Computed values

SrCmAtO6 [P-31c] by r²SCAN => cell volume per atom 16.6 Å^3/atom